Calculated properties

Within PBEsol on HSE06 geometries, an arsenic-on-gallium antisite defect next to a gallium vacancy (As_Ga–V_Ga) in zinc-blende gallium(III) arsenide (F-43m) (charge -2, spin 1/2, about Cs symmetry, nucleus: As with 2 Ga at 2.47 Å and 1 As at 2.50 Å, 4.36 Å from the atom with the most spin) (remark: the isotropic part lacks core polarization; in a test radical the isotropic part was over 25% off the all-electron value) is found to have a ⁷⁵As isotropic hfcc of -6.32 MHz and an axial hyperfine interaction parameter b for ⁷⁵As (where A∥ = a + 2b) of 34.1 MHz.